Task: estimate the SevenNet-l3i5 (machine-learned potential) result for ScInSi2O7 [C2] (under +2.25% shear between [010] and [001]).
Answer: energy difference ΔE with respect to the unstrained lattice 1.595 meV/atom and τ 1.873 GPa

Task: estimate the PBE result for WO3 [Pm-3m] (+1.6% biaxial strain in the (111) plane, other dimensions held).
Answer: energy difference ΔE with respect to the unstrained lattice 10.59 meV/atom and avg. in-plane stress (+ = tension) 7.737 GPa

Q: What does SevenNet-0 (machine-learned potential) give for Cd3Hg3S4Se2 [Cm] (uniaxial strain ε = -1.6% along [100])?
A: The energy difference ΔE with respect to the unstrained lattice is 0.837 meV/atom and the uniaxial stress σ (positive in tension) is -0.591 GPa.

Task: estimate the optB88-vdW result for SnGeBi2Te5 [R3m] (+3% shear strain between [1-100] and [0001]).
Answer: energy difference ΔE with respect to the unstrained lattice 0.612 meV/atom and τ 0.109 GPa

Q: What does PET-OMat-S (machine-learned potential) give for TaNb2N3 [P-6m2] (+1.5% biaxial strain in the (0001) plane)?
A: The energy difference ΔE with respect to the unstrained lattice is 10.85 meV/atom and the avg. in-plane stress (+ = tension) is 10.13 GPa.

Q: What does LDA give for an ultrathin sheet of Sb2Ge3O9 (+1.5% in-plane uniaxial strain perpendicular to the shortest lattice vector)?
A: The energy difference ΔE with respect to the unstrained lattice is 0.420 meV/atom and the 2D uniaxial stress σ (positive in tension) is 0.282 N/m.

Q: What does PBEsol give for an ultrathin sheet of In2TeSe (in-plane strain: -1%, biaxial)?
A: The energy difference ΔE with respect to the unstrained lattice is 1.189 meV/atom and the average in-plane stress σ2D (+ tensile, − compressive) is -0.313 N/m.

Q: What does optB88-vdW give for wurtzite GaN (+2.4% [1-100] uniaxial strain, lateral dimensions fixed)?
A: The energy difference ΔE with respect to the unstrained lattice is 6.116 meV/atom and the uniaxial stress σ (positive in tension) is 6.941 GPa.

Task: estimate the r2SCAN result for intermetallic Ni2Cu3 [C2/m] (uniaxial strain ε = -2% along [100]).
Answer: energy difference ΔE with respect to the unstrained lattice 3.715 meV/atom and uniaxial stress σ (positive in tension) -5.458 GPa

Task: estimate the MACE-MPA-0+D3(BJ) (machine-learned potential) result for the indium aluminum nitride In4AlN5 [C2/m] (under biaxial strain of -1% in the (001) plane).
Answer: energy difference ΔE with respect to the unstrained lattice 2.806 meV/atom and avg. in-plane stress (+ = tension) -3.865 GPa

Task: estimate the PET-MAD-S 1.6 (machine-learned potential) result for GeSi5N8 [Pm] (-0.75% uniaxial strain along [001]).
Answer: energy difference ΔE with respect to the unstrained lattice 0.535 meV/atom and uniaxial stress σ (positive in tension) -2.158 GPa

Q: What does PET-OMat-S (machine-learned potential) give for MnP-type FeP [Pnma] (under biaxial strain of -1.5% in the (001) plane)?
A: The energy difference ΔE with respect to the unstrained lattice is 6.389 meV/atom and the avg. in-plane stress (+ = tension) is -6.149 GPa.

Q: What does PET-MAD-S 1.6 (machine-learned potential) give for Zr4TaNbMo2N8 [Fmm2] (under biaxial strain of +1% in the (001) plane)?
A: The energy difference ΔE with respect to the unstrained lattice is 3.793 meV/atom and the avg. in-plane stress (+ = tension) is 5.414 GPa.

Task: estimate the PET-MAD-S 1.6 (machine-learned potential) result for BaCu [P63/mmc] (+2.4% biaxial strain in the (11-20) plane).
Answer: energy difference ΔE with respect to the unstrained lattice 4.436 meV/atom and avg. in-plane stress (+ = tension) 0.831 GPa

Q: What does LDA give for B1 YN (under biaxial strain of -1.6% in the (001) plane)?
A: The energy difference ΔE with respect to the unstrained lattice is 9.750 meV/atom and the avg. in-plane stress (+ = tension) is -7.289 GPa.

Task: estimate the rev-vdW-DF2 result for the cobalt platinum nickel silicide CoPt2NiSi4 [Pm] (under biaxial strain of -1% in the (010) plane).
Answer: energy difference ΔE with respect to the unstrained lattice 1.572 meV/atom and avg. in-plane stress (+ = tension) -2.009 GPa

Q: What does PET-OMat-S (machine-learned potential) give for the zirconium titanium silicide ZrTi3Si4 [Cmc21] (under biaxial strain of -1.5% in the (100) plane)?
A: The energy difference ΔE with respect to the unstrained lattice is 5.964 meV/atom and the avg. in-plane stress (+ = tension) is -4.150 GPa.

Q: What does MACE-MPA-0 (machine-learned potential) give for t-HfO2 (under biaxial strain of -2.4% in the (001) plane)?
A: The energy difference ΔE with respect to the unstrained lattice is 24.57 meV/atom and the avg. in-plane stress (+ = tension) is -15.12 GPa.

Q: What does PET-OMAD-S (machine-learned potential) give for the zirconium titanium oxide ZrTiO4 [I-4m2] (under biaxial strain of +0.8% in the (001) plane)?
A: The energy difference ΔE with respect to the unstrained lattice is 1.359 meV/atom and the avg. in-plane stress (+ = tension) is 2.141 GPa.

Task: estimate the SevenNet-0 (machine-learned potential) result for CdZnSSe [P3m1] (under biaxial strain of +2.4% in the (0001) plane).
Answer: energy difference ΔE with respect to the unstrained lattice 7.870 meV/atom and avg. in-plane stress (+ = tension) 2.042 GPa

Task: estimate the PBEsol result for TiSiC2 [P3m1] (+3% biaxial strain in the (0001) plane).
Answer: energy difference ΔE with respect to the unstrained lattice 23.07 meV/atom and avg. in-plane stress (+ = tension) 10.16 GPa

Q: What does PBEsol give for the magnesium aluminum nitride Mg3Al2N4 [C2/c] (under biaxial strain of -1.5% in the (010) plane)?
A: The energy difference ΔE with respect to the unstrained lattice is 2.340 meV/atom and the avg. in-plane stress (+ = tension) is -2.248 GPa.

Q: What does PBE give for ZrSi2O6 [C222] (+4.5% biaxial strain in the (010) plane)?
A: The energy difference ΔE with respect to the unstrained lattice is 29.93 meV/atom and the avg. in-plane stress (+ = tension) is 6.240 GPa.

Task: estimate the rigid-ion Morse (force field) result for the magnesium zinc oxide MgZnO2 [P3m1] (under biaxial strain of +2% in the (0001) plane).
Answer: energy difference ΔE with respect to the unstrained lattice 3.591 meV/atom and avg. in-plane stress (+ = tension) 2.009 GPa